First-principles data

formula & space group & system & method & remark & result \\
\hline
TiPtGa & P6_3/mmc, No. 194 & - & r²SCAN+SOC & - & cell volume per atom 15 Å^3/atom \\
LiYTe2 & P4/mmm, No. 123 & - & vdW-DF-cx & - & formation energy per atom -1.3 eV per atom \\
LiSc2NbO6 & R3, No. 146 & - & PBEsol & - & cell volume per atom 11 Å^3/atom \\
BaRh2GeAs & I4mm, No. 107 & under biaxial strain of +3% in the (001) plane, other dimensions fixed & r2SCAN & - & DOS within ~0.2 eV of EF 0.548 states/eV per atom; strain energy Es 24.41 meV per atom; half-trace of the in-plane stress tensor (compression negative) 5.383 GPa \\
LiYPtSi & F-43m, No. 216 & - & MS2 & - & formation energy per atom -0.7 eV per atom \\
HfZrSe3Te & P3m1, No. 156 & +1% isotropic strain within the (0001) plane & r²SCAN+rVV10 & - & lattice parameter a 3.859 Å; lattice parameter c 12.64 Å; ρ 6.461 g/cm³; mean NN distance 2.723 Å; min. Se–1NN distance 2.666 Å; maximum first-shell Se–neighbour separation r_max 2.708 Å \\
VCo3Ga4 & P4/mmm, No. 123 & - & HSE06 & - & bulk modulus B 191 GPa \\
rock-salt titanium monocarbide & - & under uniaxial strain of +1.5% in the [110] direction & r2SCAN & - & DOS within ~0.2 eV of EF 0.130 states/eV per atom; strain energy Es 3.031 meV per atom; σ_uniaxial (tensile > 0) 6.580 GPa \\
MgPb2I6 & C2/m, No. 12 & under uniaxial strain of -3% in the [010] direction & r²SCAN+D3(BJ) & - & cell volume per atom 40 Å^3/atom \\
BaBiSbO6 & P312 & on the lattice of BaBiAsO6 & r2SCAN & - & lowest ω_opt(Γ) (< 0 if imaginary) 102.7 cm^-1; mean electronic dielectric constant ε∞ 3.548; direction-averaged n(0) 1.884; Δn (ne − no) -0.165 \\
Ag2ScGaSSe3 & P1, No. 1 & - & r2SCAN & - & maximum zone-centre phonon frequency ω_max of the modelled cell 349.6 cm^-1; energy relative to the composition-weighted average of Ag2Ga2SSe3 and Ag2Sc2SSe3 in their C2 forms 7.890 meV per atom \\
MgBeGe2As4 & I-4, No. 82 & - & PBEsol & without LO-TO splitting & highest optical phonon frequency at Γ 483 cm^-1 \\
Ca2In3GaTe8 & Pm, No. 6 & +1.2% isotropic strain within the (010) plane & HSE06 & - & cell volume per atom 35 Å^3/atom \\
Be2SnSiP4 & I-4, No. 82 & - & PBEsol & - & cell volume per atom 18 Å^3/atom \\
Heusler Co2MnGa & Fm-3m & -0.8% uniaxial strain along [110] & HSE06 & doubtful & strain energy Es 0.442 meV per atom; σ_uniaxial (tensile > 0) -1.357 GPa \\
SnSi2Ge2 & Cm, No. 8 & - & GFN1-xTB (tight binding) & - & cell volume per atom 25 Å^3/atom \\
Zr3S3Se2Te & Cm, No. 8 & -0.75% isotropic strain within the (001) plane & rVV10 & - & DOS within ~0.2 eV of EF 0.150 states/eV per atom; strain energy Es 1.145 meV per atom; half-trace of the in-plane stress tensor (compression negative) -0.848 GPa \\
HfMoN2 & P-6, No. 174 & - & HSE06 & - & DOS within ~0.4 eV of EF 0.151 states/eV per atom \\
Au4H4SeS3 & Cm & -0.8% biaxial strain in the (100) plane & rVV10 & - & strain energy Es 0.145 meV per atom; half-trace of the in-plane stress tensor (compression negative) -0.152 GPa \\
AcKSe2 & R-3m, No. 166 & - & PET-OMat-S (machine-learned potential) & - & formation energy per atom -1.8 eV per atom \\
NiAuIn2 & R3m, No. 160 & - & RPA@PBEsol & doubtful: it includes the strain energy of another functional's geometry & formation energy per atom 0.1 eV per atom \\
Ba2CuO2F & R-3m & - & r2SCAN & - & lowest ω_opt(Γ) (< 0 if imaginary) 49.00 cm^-1; mean electronic dielectric constant ε∞ 3.493; direction-averaged n(0) 1.869; Δn (ne − no) -0.136 \\
ScTiIrGa & P4mm, No. 99 & - & r2SCAN & - & DOS within ~0.2 eV of EF 0.840 states/eV per atom; ⟨vF⟩ 2.463 10⁵ m/s; direction-averaged Drude plasma frequency 3.587 eV; ωp (basal plane) 2.576 eV; ωp ∥ c 5.032 eV; orientationally averaged ρλ figure of merit 12.56 10⁻¹⁶ Ω m² \\
MgAgS2O6 & C2/m & - & PBEsol & - & DOS within ~0.4 eV of EF 0.252 states/eV per atom; maximum zone-centre phonon frequency ω_max of the modelled cell 1089 cm^-1 \\
ε-elemental iron & - & shear strain of +2.25% between the [0001] and [1-100] directions & LDA (VWN) & - & DOS within ~0.2 eV of EF 1.199 states/eV per atom; ⟨vF⟩ 3.748 10⁵ m/s \\
TiNbCu3Al3 & P4mm & - & PBEsol & - & DOS within ~0.2 eV of EF 0.620 states/eV per atom; Hill shear modulus 57.91 GPa; isotropic Young's modulus in the Voigt–Reuss–Hill (VRH) scheme 151.6 GPa; elastic constant C11 195.8 GPa; elastic constant C12 93.16 GPa; elastic constant C13 110.5 GPa \\
Ca3Se2Te & P-3m1, No. 164 & - & PET-OMat-S+D3(BJ) (machine-learned potential) & - & bulk modulus B 48 GPa \\
CuNiGe4 & R-3m, No. 166 & - & SevenNet-l3i5 (machine-learned potential) & - & elastic constant C44 12.56 GPa; VRH Poisson's ratio 0.445; speed of sound (longitudinal, polycrystalline) 3.788 km s⁻¹; aggregate shear-wave velocity VS 1.195 km s⁻¹; Debye temperature ΘD from the average sound velocity 159.5 K \\
Rb2GeF2Cl4 & I4/mmm, No. 139 & lattice fixed to that of Cs2GeF2Cl4 & HSE06 & - & theoretical lowest direct band-gap energy E_dir 4.534 eV \\
Co5Al & Amm2, No. 38 & - & EAM (force field) & - & cell volume per atom 12 Å^3/atom \\
NaCd2GaSe4 & I-42m, No. 121 & - & PBEsol & - & bulk modulus B 42 GPa \\
Mg2CdC3N6 & C2/m & - & PET-OMAD-S (machine-learned potential) & - & Hill shear modulus 28.81 GPa; isotropic Young's modulus in the Voigt–Reuss–Hill (VRH) scheme 78.73 GPa; maximum zone-centre phonon frequency ω_max of the modelled cell 2085 cm^-1; energy relative to the composition-weighted average of MgCN2 and CdCN2 in their R-3m forms 0.941 meV per atom; VRH Poisson's ratio 0.366; speed of sound (longitudinal, polycrystalline) 6.361 km s⁻¹ \\